DFT results

O3ScY (R-3), neutral F interstitial, periodic cell with 40 atoms by HSE06 -> computed largest gap near EF 3.279 eV, computed gap between the highest occupied and lowest unoccupied levels 2.764 eV, total spin magnetic moment of the cell 1 μ_B, maximum atom-resolved spin moment 0.766 μ_B; vs measured: O3ScY (phase not stated): band gap = 5.8 eV (film, co-sputtered on Ge)